DFT results

At the r²SCAN+D3(BJ)-ATM level, the (110) surface of In2SnS [I-42d] (8.8 Å film) shows a surface formation energy of 0.49 J/m^2.
According to PET-OMAD-S (machine-learned potential), the Cd3Zn2Se2Te3(010) surface [Imm2] (slab thickness = 8.7 Å) has a surface formation energy of 0.28 J/m^2.
At the DFT (r2SCAN) level, the VRu3(10-10) surface [P6_3/mmc] (slab thickness = 9.3 Å) shows a surface formation energy of 2.51 J/m^2.
At the DFT (r2SCAN) level, the VCo2NiSi5(100) surface [Imm2] (slab thickness = 5.6 Å) shows a surface formation energy of 2.06 J/m^2.
According to hybrid DFT (HSE06), the CrIrGa2(110) surface [Fm-3m] (slab thickness = 8.5 Å) (remark: doubtful: it includes the strain energy of another functional's geometry) has a surface formation energy of 1.10 J/m^2.
At the r²SCAN+SOC level, the RhPt3(100) surface [I4/mmm] (slab thickness = 7.8 Å) (remark: doubtful: it includes the strain energy of another functional's geometry) shows a surface formation energy of 2.16 J/m^2.
According to DFT (PBEsol), the (10-10) surface of CoNi3 [R-3m] (6.4 Å film) has a surface formation energy of 2.77 J/m^2.
According to EAM (force field), the ZrTiMoPd(110) surface [F-43m] (slab thickness = 4.5 Å) has a surface formation energy of 1.67 J/m^2.
At the PET-OMAD-S (machine-learned potential) level, the (001) surface of NaH [Fm-3m] (14.3 Å film) shows a surface formation energy of 0.21 J/m^2.
According to DFT (r2SCAN), the Ag7Cu2(100) surface [P-1] (slab thickness = 4.8 Å) (remark: doubtful: a label or description may not fit the structure that was computed) has a surface formation energy of 1.18 J/m^2.
According to PET-OMAD-S (machine-learned potential), the CaSnN2(11-20) surface [R-3m] (slab thickness = 13.2 Å) has a surface formation energy of 1.74 J/m^2.
At the MACE-MPA-0 (machine-learned potential) level, the Sr3InO(10-10) surface [P6_3/mmc] (slab thickness = 12.6 Å) shows a surface formation energy of 0.49 J/m^2.